Calculated properties

At the HSE06+D3(BJ)//r²SCAN+rVV10 level, an individual Pt adatom on the (2×1) reconstruction of Si(100) with all dimer atoms singly H-terminated (surface reaction allowed) (remark: the same calculation in r2SCAN+rVV10 missed its lab check; an atom lies within the surface; it reacts with the surface, and a lower structure may well be missing) shows an adatom binding energy Eb, free-atom reference (positive = bound) of 5.18 eV.